Calculated properties

| crystal | symmetry | functional | cell volume per atom [A^3/atom] |
|---|---|---|---|
| Al2Zn4TiSc | P4/mmm | PET-OMat-S (machine-learned potential) | 16.1 |